Calculated properties

Task: estimate the PBE+D3(BJ) result for InGa3Se2S2 in P3m1, No. 156 (remark: without LO-TO splitting).
Answer: highest optical phonon frequency at Γ 330 cm⁻¹

Task: estimate the MACE-MPA-0 (machine-learned potential) result for MgZrTa2O8 in P2 (remark: without LO-TO splitting).
Answer: highest optical phonon frequency at Γ 810 cm⁻¹

Q: What does DFT (LDA) give for Ta2MoHg in Fm-3m, No. 225 (remark: without LO-TO splitting)?
A: The highest optical phonon frequency at Γ is 189 cm⁻¹.

Task: estimate the MACE-MPA-0+D3(BJ) (machine-learned potential) result for InAlSb2 in P-4m2, No. 115 (pressure: 2 GPa) (remark: without LO-TO splitting).
Answer: highest optical phonon frequency at Γ 311 cm⁻¹

Task: estimate the SevenNet-0 (machine-learned potential) result for TiNbRu2 in Fm-3m (at 5 GPa) (remark: without LO-TO splitting).
Answer: highest optical phonon frequency at Γ 180 cm⁻¹

Task: estimate the DFT-PBE result for Si2GeSn in Pm, No. 6 (+4.5% isotropic strain within the (010) plane) (remark: without LO-TO splitting).
Answer: highest optical phonon frequency at Γ 390 cm⁻¹

Task: estimate the DFT-PBEsol result for MoRu in P4/mmm, No. 123 (lattice parameters set to MoCu values) (remark: without LO-TO splitting).
Answer: highest optical phonon frequency at Γ 251 cm⁻¹

Q: What does MACE-MPA-0 (machine-learned potential) give for Al2NbSbO8 in Cm, No. 8 (remark: without LO-TO splitting)?
A: The highest optical phonon frequency at Γ is 910 cm⁻¹.